Calculated properties

tetragonal K2Li4O3 (space group I4/mmm, #139) / r2SCAN+rVV10 / density 2.54 g/cm³ / energy above competing phases 28 meV/atom / cohesive energy 3.59 eV/atom